DFT results

## Zr4CuAu3In4 (#215)
PBEsol results
enthalpy of mixing ΔH_mix from the F-43m end members ZrAuIn and ZrCuIn: 9.275 meV atom⁻¹